Relaxed structures from a DFT study of interstitial Be at the As core of the 90° Shockley partial in GaAs (F-43m)

They can include metastable forms and reference structures, such as a clean host or a free molecule. Learned potentials proposed many of the starting structures, and made any amorphous part.

The defect in the dipole's cell (As288BeGa288, charge -1, net moment 1 μB), relaxed in r2SCAN:
577
Lattice="19.6274 -19.6999 0.0151 21.968 19.6999 -0.0305 0 0 16.0337" pbc="T T T"
As 20.442 -16.826 0.025
Ga 22.727 -15.988 0.021
As 15.678 -13.544 0.014
As 22.626 -13.531 0.012
Ga 17.997 -12.717 0.015
As 10.981 -10.268 0.018
As 17.97 -10.255 0.011
Ga 20.289 -9.434 0.007
As 20.329 -6.974 0.007
Ga 15.7 -6.15 0.002
Ga 29.52 -6.174 0.008
Ga 8.605 -6.13 0.017
Ga 22.649 -6.145 0.003
As 8.517 -3.668 0.022
As 15.823 -3.692 -0.002
As 22.777 -3.686 0.001
As 29.581 -3.72 -0.001
Ga 3.839 -2.871 0.02
Ga 18.181 -2.874 0.002
Ga 25.107 -2.853 -0.007
As 18.507 -0.428 -0.001
Ga 1.182 0.422 0.043
As 35.451 2.804 0.004
As 21.121 2.869 -0.009
As 14.343 3.004 -0.009
Ga 30.596 3.62 0.015
Ga 37.758 3.694 -0.003
Ga 16.627 3.758 -0.006
As 30.597 6.106 -0.006
As 16.7 6.191 -0.007
As 23.571 6.163 -0.011
Ga 32.941 6.938 -0.009
Ga 18.998 6.989 -0.009
Ga 25.902 6.979 -0.015
As 12.131 9.434 -0.016
As 19.028 9.431 -0.011
As 25.945 9.439 -0.011
Ga 14.439 10.205 -0.004
Ga 21.325 10.26 -0.01
Ga 28.272 10.26 -0.008
As 14.424 12.633 0.012
As 21.299 12.711 -0.012
As 28.254 12.724 -0.012
Ga 23.6 13.538 -0.012
As 23.507 15.992 -0.014
Ga 18.884 16.791 -0.022
Ga 31.909 -3.014 0.129
As 3.515 -0.415 0.086
Ga 7.916 0.415 0.071
Ga 13.877 0.622 0.262
As 32.485 -0.623 0.548
Ga 11.627 0.618 1.327
As 34.748 -0.647 1.738
Ga 12.178 -6.069 1.948
As 12.239 -3.582 1.86
Ga 24.301 0.427 1.928
As 10.96 2.939 1.901
Ga 8.701 7.032 1.948
As 16.979 -16.835 2.027
Ga 19.28 -15.992 2.029
As 19.165 -13.539 2.02
As 26.046 -13.493 1.992
Ga 14.462 -12.766 2.018
Ga 21.47 -12.712 2.015
As 14.462 -10.28 2.011
As 21.441 -10.256 2.01
As 28.306 -10.238 1.989
Ga 30.611 -9.472 2.002
Ga 9.818 -9.412 2.027
Ga 16.794 -9.447 2.016
Ga 23.744 -9.419 2.008
As 16.837 -6.976 2.02
As 23.781 -6.967 2.006
As 30.605 -7.044 2.011
As 9.832 -6.915 2.017
Ga 19.173 -6.159 2.011
Ga 26.09 -6.146 2.001
As 5.043 -3.676 2.033
As 19.3 -3.698 2.015
As 26.199 -3.691 2
Ga 35.135 -3.062 1.975
Ga 21.639 -2.861 1.998
Ga 28.517 -2.891 2.016
Ga 14.675 -2.823 1.982
As 21.944 -0.411 1.979
As 28.856 -0.437 1.997
Ga 17.475 0.418 2.024
Ga 39.339 0.417 1.979
As 4.244 2.875 2.009
As 17.7 2.872 1.998
As 24.607 2.875 1.972
Ga 34.143 3.544 1.998
Ga 20.006 3.7 1.998
Ga 26.976 3.681 1.966
Ga 6.492 3.767 1.968
Ga 13.203 3.829 1.971
As 27.071 6.149 1.979
As 34.097 6.051 1.993
As 13.264 6.246 1.997
As 20.119 6.154 1.997
Ga 15.572 6.989 2
Ga 22.429 6.985 1.996
Ga 29.419 6.956 1.997
As 15.584 9.42 2.004
As 22.473 9.441 1.997
As 29.455 9.438 1.993
Ga 17.879 10.23 1.994
Ga 24.788 10.267 1.995
As 17.853 12.669 1.985
As 24.771 12.727 1.996
Ga 20.134 13.516 1.99
Ga 27.088 13.561 1.999
As 20.04 15.965 1.981
Ga 22.314 16.809 1.983
As 22.024 19.268 1.989
Ga 32.916 -6.33 2.055
As 32.897 -3.926 2.127
Ga 7.359 -2.802 2.068
As 15.181 -0.406 2.06
Ga 4.673 0.43 2.081
As 31.683 2.823 2.078
As 7.055 -0.344 2.212
Ga 31.156 0.424 2.285
As 11.753 -0.369 3.651
Ga 11.185 -2.765 3.918
As 38.167 -0.447 3.911
Ga 35.764 0.33 3.891
Ga 27.626 0.446 3.917
Ga 9.854 3.817 3.932
As 9.844 6.245 3.942
As 20.442 -16.828 4.03
Ga 22.729 -15.988 4.027
As 15.651 -13.585 4.02
As 22.621 -13.536 4.018
Ga 17.975 -12.743 4.022
Ga 24.91 -12.7 4.01
As 10.977 -10.293 4.027
As 17.958 -10.28 4.016
As 24.877 -10.251 4.009
Ga 20.278 -9.45 4.013
Ga 13.296 -9.417 4.009
Ga 27.174 -9.431 3.998
As 20.321 -6.991 4.009
As 27.19 -6.99 4.007
As 13.321 -6.922 3.986
Ga 22.635 -6.152 4.005
Ga 29.495 -6.212 4.017
Ga 15.673 -6.127 4.022
Ga 8.679 -6.022 4.027
As 29.544 -3.776 4.027
As 36.276 -3.81 3.997
As 15.769 -3.656 4.031
As 22.756 -3.697 3.999
As 8.707 -3.51 4.034
Ga 3.801 -2.883 4.024
Ga 18.149 -2.859 4.015
Ga 25.074 -2.863 3.993
As 3.467 -0.426 4.029
As 25.32 -0.409 3.961
Ga 1.142 0.417 4.02
Ga 20.837 0.417 4.013
As 35.375 2.768 3.995
As 14.277 2.877 3.958
As 21.133 2.867 3.997
As 28.087 2.87 3.997
As 7.575 3 3.994
Ga 37.715 3.65 3.996
Ga 16.574 3.69 3.999
Ga 23.467 3.7 3.987
As 16.676 6.143 4.005
As 30.558 6.133 4.025
As 23.585 6.161 3.993
Ga 32.923 6.904 4.007
Ga 12.135 7.032 3.998
Ga 18.978 6.964 4.003
Ga 25.917 6.984 3.991
As 19.011 9.414 4.003
As 12.131 9.455 3.999
As 25.967 9.454 3.994
Ga 14.446 10.197 4.019
Ga 21.311 10.248 4.001
Ga 28.299 10.293 3.999
As 14.436 12.616 4.04
As 21.281 12.702 4.001
As 28.311 12.778 3.996
Ga 16.711 13.457 3.994
Ga 23.581 13.528 3.997
As 23.475 15.982 3.995
Ga 18.882 16.8 3.976
Ga 31.825 -2.975 4.116
As 18.488 -0.412 4.066
Ga 14.049 0.406 4.053
Ga 30.488 3.666 4.062
As 32.137 -0.572 4.251
Ga 8.079 0.616 4.284
Ga 10.323 0.612 5.343
As 10.941 2.936 5.911
As 16.949 -16.852 6.029
Ga 19.258 -16.012 6.028
As 19.151 -13.555 6.026
As 26.044 -13.493 6.025
Ga 14.441 -12.796 6.023
Ga 21.458 -12.726 6.022
As 14.452 -10.303 6.007
As 21.427 -10.27 6.019
As 28.311 -10.242 5.997
Ga 16.785 -9.466 6.017
Ga 30.613 -9.457 6.014
Ga 9.816 -9.419 6.028
Ga 23.728 -9.433 6.009
As 16.836 -6.997 6.01
As 23.753 -6.983 6.011
As 30.616 -7.031 6.019
As 9.83 -6.922 6.028
Ga 19.17 -6.172 6.011
Ga 26.057 -6.167 6.007
Ga 12.174 -6.073 6.009
As 5.017 -3.705 6.016
As 19.298 -3.712 6.007
As 26.133 -3.719 6.01
As 12.228 -3.58 6.006
Ga 35.198 -3.032 6.037
Ga 21.634 -2.875 6.005
Ga 28.436 -2.929 6.013
Ga 7.322 -2.825 6.016
As 35.217 -0.606 6.044
As 28.504 -0.473 5.972
As 21.937 -0.425 6.008
Ga 24.254 0.435 5.99
Ga 39.244 0.39 5.981
As 4.238 2.882 6.017
As 17.682 2.862 6.008
As 24.583 2.879 6.005
Ga 34.093 3.465 6.03
Ga 13.23 3.73 5.971
Ga 20.002 3.684 6.001
Ga 26.937 3.701 6.007
Ga 6.498 3.768 6.021
As 34.075 5.999 6.008
As 20.117 6.142 6.004
As 13.255 6.176 5.988
As 27.057 6.162 6.007
Ga 8.707 7.021 5.962
Ga 15.555 6.97 6.011
Ga 22.43 6.971 6
Ga 29.403 6.971 6.029
As 15.577 9.408 6.027
As 22.47 9.429 6.001
As 29.448 9.447 6.013
Ga 17.871 10.232 6.009
Ga 24.785 10.252 6
As 17.842 12.675 6.015
As 24.761 12.711 5.997
Ga 20.123 13.528 6.003
Ga 27.075 13.538 5.994
As 20.022 15.982 6
Ga 22.301 16.819 5.998
As 21.992 19.278 5.99
Ga 32.922 -6.274 6.053
As 32.925 -3.859 6.087
Ga 14.635 -2.794 6.058
As 6.781 -0.408 6.097
Ga 30.76 0.283 6.118
Ga 4.498 0.424 6.052
Ga 17.309 0.418 6.07
As 31.6 2.703 6.05
As 14.917 -0.34 6.198
Be 33.16 -0.288 6.225
As 10.203 -0.394 7.65
Ga 10.826 -2.788 7.916
Ga 9.87 3.788 7.929
As 20.433 -16.833 8.033
Ga 22.719 -15.996 8.031
As 15.656 -13.571 8.031
As 22.618 -13.541 8.025
Ga 17.977 -12.734 8.029
Ga 24.898 -12.677 8.017
As 10.972 -10.297 8.032
As 17.955 -10.271 8.026
As 24.869 -10.237 8.015
Ga 13.301 -9.451 8.013
Ga 20.274 -9.447 8.022
Ga 27.17 -9.435 8
As 13.348 -6.969 7.99
As 20.309 -6.988 8.023
As 27.18 -6.997 8.006
Ga 15.693 -6.16 8.017
Ga 22.625 -6.159 8.018
Ga 29.481 -6.219 8.014
Ga 8.603 -6.131 8.032
As 29.523 -3.788 8.007
As 8.516 -3.669 8.036
As 15.82 -3.699 8.014
As 22.732 -3.703 8.021
Ga 3.83 -2.871 8.031
Ga 18.178 -2.881 8.018
Ga 25.046 -2.867 8.016
As 18.505 -0.434 8.017
As 25.279 -0.413 8.028
Ga 1.147 0.413 8.04
Ga 20.826 0.416 8.005
Ga 27.587 0.43 8.013
As 35.409 2.749 8.021
As 7.629 2.888 8.001
As 21.12 2.864 8.012
As 28.074 2.854 8.017
As 14.349 3.003 8.008
Ga 23.452 3.701 8.016
Ga 37.715 3.666 8.004
Ga 16.634 3.753 8.013
As 30.56 6.096 8.033
As 9.839 6.22 7.961
As 16.706 6.187 8.016
As 23.572 6.157 8.012
Ga 32.916 6.898 8.011
Ga 12.136 7.002 7.987
Ga 19.002 6.989 8.009
Ga 25.901 6.976 8.017
As 12.134 9.431 7.992
As 19.027 9.433 8.012
As 25.944 9.436 8.011
Ga 14.433 10.227 8.029
Ga 21.324 10.261 8.006
Ga 28.271 10.254 8.021
As 21.294 12.713 8.004
As 28.253 12.72 8.008
Ga 16.702 13.474 8.033
Ga 23.594 13.538 8.002
As 23.497 15.993 7.997
Ga 18.877 16.8 8.021
As 36.262 -3.798 8.079
Ga 31.798 -2.98 8.063
As 31.989 -0.566 8.066
As 3.49 -0.417 8.091
As 38.274 -0.442 8.059
Ga 7.916 0.412 8.079
Ga 30.487 3.611 8.052
As 14.413 12.66 8.058
Ga 35.925 0.305 8.187
Ga 13.884 0.621 8.279
Ga 11.633 0.619 9.331
As 12.239 -3.583 9.874
As 28.739 -0.463 9.95
As 10.962 2.94 9.915
As 16.978 -16.836 10.035
Ga 19.275 -15.994 10.035
As 19.164 -13.541 10.03
As 26.047 -13.496 10.006
Ga 14.457 -12.771 10.037
Ga 21.467 -12.716 10.026
As 14.459 -10.284 10.026
As 21.434 -10.262 10.024
As 28.311 -10.239 10
Ga 30.623 -9.476 10.008
Ga 9.816 -9.418 10.039
Ga 16.791 -9.45 10.033
Ga 23.735 -9.429 10.022
As 30.617 -7.052 10.005
As 16.831 -6.98 10.037
As 23.763 -6.979 10.02
As 9.832 -6.919 10.03
Ga 19.166 -6.164 10.031
Ga 26.07 -6.166 10.012
Ga 12.177 -6.071 9.96
As 5.042 -3.674 10.043
As 19.286 -3.703 10.039
As 26.158 -3.713 10.009
Ga 21.621 -2.868 10.029
Ga 28.467 -2.919 10.005
Ga 14.675 -2.824 9.999
As 21.879 -0.415 10.041
Ga 17.479 0.412 10.047
Ga 24.202 0.435 10.03
Ga 39.374 0.417 10.031
As 4.242 2.875 10.02
As 17.702 2.866 10.018
As 24.587 2.875 10.026
Ga 34.175 3.524 10.03
Ga 20.007 3.694 10.021
Ga 26.959 3.688 10.038
Ga 6.492 3.765 9.979
Ga 13.205 3.831 9.986
As 34.094 6.037 10.013
As 20.122 6.148 10.015
As 13.264 6.249 10.013
As 27.063 6.152 10.025
Ga 29.42 6.935 10.049
Ga 8.703 7.031 9.962
Ga 15.571 6.994 10.018
Ga 22.43 6.984 10.016
As 15.583 9.427 10.026
As 22.474 9.441 10.013
As 29.456 9.424 10.025
Ga 17.88 10.235 10.02
Ga 24.787 10.269 10.015
As 17.856 12.673 10.027
As 24.771 12.729 10.01
Ga 20.136 13.519 10.013
Ga 27.088 13.564 10.015
As 20.046 15.966 10.012
Ga 22.32 16.807 10.006
As 22.051 19.267 10.019
Ga 32.889 -6.198 10.069
As 32.871 -3.76 10.112
Ga 35.135 -2.852 10.054
Ga 7.359 -2.802 10.08
As 34.627 -0.484 10.064
As 15.185 -0.407 10.08
Ga 4.668 0.43 10.083
As 31.704 2.766 10.062
As 7.052 -0.344 10.22
Ga 31.077 0.374 10.166
As 11.746 -0.367 11.662
Ga 11.184 -2.764 11.932
Ga 27.665 0.383 11.94
Ga 35.937 0.357 11.883
Ga 9.856 3.819 11.945
As 20.442 -16.826 12.042
Ga 22.729 -15.989 12.04
As 15.683 -13.549 12.036
As 22.618 -13.539 12.032
Ga 17.998 -12.722 12.035
Ga 24.907 -12.711 12.024
As 10.979 -10.283 12.04
As 17.971 -10.263 12.032
As 24.867 -10.266 12.023
Ga 27.163 -9.46 12.01
Ga 13.3 -9.408 12.022
Ga 20.288 -9.441 12.029
As 20.326 -6.984 12.028
As 27.164 -7.029 12.015
As 13.321 -6.915 12.001
Ga 29.475 -6.306 12.009
Ga 22.64 -6.151 12.024
Ga 15.675 -6.123 12.04
Ga 8.679 -6.022 12.04
As 29.479 -3.896 11.992
As 36.266 -3.762 12.024
As 22.757 -3.697 12.024
As 8.707 -3.51 12.046
Ga 3.812 -2.881 12.04
Ga 18.146 -2.859 12.042
Ga 25.074 -2.869 12.014
As 3.494 -0.423 12.046
As 25.34 -0.419 12.007
As 38.276 -0.435 12.017
Ga 1.178 0.425 12.037
As 28.137 2.819 12.029
As 35.456 2.81 12.023
As 14.274 2.878 11.974
As 21.126 2.868 12.028
As 7.574 3.002 12.009
Ga 16.571 3.687 12.015
Ga 23.457 3.709 12.026
Ga 37.757 3.691 12.006
As 16.676 6.139 12.018
As 9.845 6.249 11.959
As 23.581 6.169 12.021
Ga 32.938 6.918 12.018
Ga 12.137 7.038 12.015
Ga 18.978 6.958 12.018
Ga 25.912 6.995 12.022
As 19.018 9.405 12.017
As 12.131 9.464 12.016
As 25.966 9.462 12.017
Ga 14.438 10.236 12.023
Ga 21.314 10.247 12.017
Ga 28.3 10.297 12.018
As 14.422 12.668 12.032
As 21.291 12.699 12.015
As 28.312 12.781 12.012
Ga 16.704 13.5 12.021
Ga 23.588 13.529 12.014
As 23.488 15.982 12.012
Ga 18.893 16.808 12.01
As 15.767 -3.654 12.051
Ga 31.707 -3.018 12.144
As 18.473 -0.412 12.105
Ga 14.044 0.407 12.068
Ga 20.813 0.42 12.071
Ga 30.579 3.563 12.091
As 30.593 6.066 12.06
Ga 8.075 0.617 12.292
As 31.229 -0.614 12.596
Ga 10.323 0.613 13.36
As 28.947 -0.593 13.773
As 34.918 -0.462 13.917
As 10.938 2.938 13.928
As 16.979 -16.831 14.05
Ga 19.28 -15.995 14.05
As 19.166 -13.539 14.043
As 26.045 -13.492 14.043
Ga 14.507 -12.717 14.036
Ga 21.47 -12.717 14.04
As 21.436 -10.261 14.036
As 14.484 -10.246 14.025
As 28.313 -10.241 14.015
Ga 30.616 -9.455 14.038
Ga 9.818 -9.412 14.042
Ga 16.814 -9.432 14.034
Ga 23.737 -9.431 14.027
As 16.853 -6.971 14.029
As 23.766 -6.981 14.029
As 30.615 -7.027 14.039
As 9.83 -6.917 14.044
Ga 19.186 -6.156 14.032
Ga 26.074 -6.178 14.023
Ga 12.174 -6.069 14.025
As 5.023 -3.701 14.035
As 19.312 -3.7 14.03
As 26.156 -3.731 14.02
As 12.225 -3.578 14.022
Ga 28.467 -2.988 13.981
Ga 21.651 -2.864 14.031
Ga 35.123 -2.928 14.009
Ga 7.329 -2.826 14.034
As 21.973 -0.417 14.042
Ga 24.307 0.432 14.03
Ga 39.362 0.421 14.01
As 4.237 2.886 14.034
As 17.674 2.863 14.027
As 24.608 2.881 14.023
Ga 13.227 3.733 13.987
Ga 19.991 3.688 14.023
Ga 26.973 3.69 14.005
Ga 34.26 3.663 14.032
Ga 6.499 3.769 14.039
As 20.113 6.144 14.022
As 34.157 6.133 14.023
As 13.251 6.18 14.005
As 27.07 6.155 14.02
Ga 8.708 7.023 13.981
Ga 15.552 6.973 14.017
Ga 22.423 6.979 14.019
Ga 29.42 6.958 14.032
As 15.575 9.412 14.021
As 22.471 9.434 14.02
As 29.455 9.44 14.023
Ga 17.874 10.223 14.016
Ga 24.784 10.26 14.018
As 17.856 12.664 14.009
As 24.765 12.717 14.015
Ga 20.136 13.521 14.017
Ga 27.079 13.544 14.01
As 20.048 15.973 14.012
Ga 22.324 16.819 14.018
As 22.069 19.282 14.024
Ga 32.918 -6.261 14.061
As 32.895 -3.833 14.095
Ga 14.631 -2.793 14.077
As 6.793 -0.407 14.117
Ga 4.511 0.431 14.074
Ga 17.292 0.421 14.096
As 31.925 2.797 14.105
As 14.903 -0.339 14.218
Ga 32.648 0.406 14.308
As 10.204 -0.394 15.673
Ga 10.827 -2.789 15.935
Ga 27.941 0.415 15.942
Ga 35.969 0.363 15.924
Ga 9.868 3.788 15.948
Ga 24.906 -12.666 16.036
As 24.882 -10.223 16.034
Ga 13.312 -9.431 16.033
Ga 27.186 -9.415 16.02
As 13.353 -6.955 16.009
As 27.212 -6.969 16.029
As 36.266 -3.804 15.995
As 25.521 -0.413 15.97
As 38.281 -0.445 16.008
Ga 20.831 0.42 16.017
As 7.627 2.89 16.022
As 28.183 2.862 15.985
Ga 23.453 3.708 16.016
As 9.837 6.22 15.981
Ga 12.134 7.004 16.009
Ga 16.709 13.46 16.006
